Crystal & Case & Theory & Remark & net Bader charge of the silicon atom under attack [e] & net Bader charge on the departing C [e] & Partial charge (Bader) on the molecule's Cl [e] & Bader charge of the transferred hydrogen [e] \\
\hline
Si$_{40}$O$_{40}$N$_{18}$C$_{10}$H$_{14}$ model of amorphous SiOCN with 11 at.% hydrogen & reaction Si-C + HCl → Si-Cl + H-C of one molecule with one Si-C bond, at one 1.88 Å bond picked as typical, with the attacked Si bonded to 2 O, 1 N and 1 C, and the leaving C to 4 Si at angles of 105°, 111° and 122° to the bond, with the molecule beside it, before it reacts & r2SCAN+rVV10 & the glass is a bond-switching model & 3.06 & -2.73 & -0.44 & 0.41 \\